We ran HSE06+D3(BJ) on a nitrogen-for-sulfur substitution (N_S) in Ag2AuS2 (space group I4/mmm) (site fraction 1/10) and found that its substitutional energy is 3.96 eV.

When a titanium-for-tin substitution (Ti_Sn) in rock-salt SnTe (site fraction 1/16) is calculated with SevenNet-l3i5 (machine-learned potential), the substitutional energy is -0.17 eV.

We ran BEEF-vdW on neutral antisite titanium on the copper sublattice (Ti_Cu) in Al3CuTi2 (space group R-3m) (48 atoms per supercell) and found that its electronic DOS in a window of about ±0.4 eV centered on the Fermi energy is 0.894 states/eV per atom.

We ran DFT-PBEsol on a neutral Al vacancy (8-fold site) in Ru3Ir2Cu2Al3 (space group P-1) (30-atom cell, from the pure elements) and found that its energy of formation is 4.26 eV.

We ran DFT-PBEsol on CaTaNb2O8 (space group Cm) and found that its mean atomic volume is 14.2 Å^3/atom.

We ran PET-MAD-S 1.6+D3(BJ) (machine-learned potential) on a (100)-oriented Al2BP2As surface (space group I-4m2) (5.5 Å thick) and found that its surface energy is 1.13 J/m².

When AlZn2Pt4La (space group R-3m) is calculated with vdW-DF3-opt2 (remark: doubtful: it includes the strain energy of another functional's geometry), the formation energy is -0.82 eV atom⁻¹.

We ran SevenNet-l3i5 (machine-learned potential) on the neutral oxygen vacancy (V_O) in Cd2OS (space group P3m1) (36 atoms per supercell, pure elements as reference) and found that its energy of formation is 2.51 eV.

We ran PET-OMat-S (machine-learned potential) on InAuSc (space group P63/mmc) and found that its VRH shear modulus G is 26.57 GPa, its Young's modulus (Voigt–Reuss–Hill average) is 72.06 GPa, its C11 is 135.8 GPa, its C12 is 81.88 GPa, its C13 is 45.58 GPa and its C33 is 137.0 GPa.

We ran HSEsol on NbPtGe (space group Pnma) and found that its mean atomic volume is 15.5 Å^3/atom.

When a 2D sheet of ScHCl (space group R-3m) (1 layer thick) is calculated with r²SCAN+D3(BJ), the distance between the outermost atomic planes is 5.736 angstrom and the a-axis length is 3.470 angstrom.

When the (110) surface of Pb4SnS5 (space group I4/m) (13.1 Å film) is calculated with HISS (remark: doubtful: it includes the strain energy of another functional's geometry), the surface energy is 0.18 J/m².